DFT results

r²SCAN predicts that Cu2ZnI2Cl2 (Cmm2) has a mean electron effective mass of 0.28 m_e.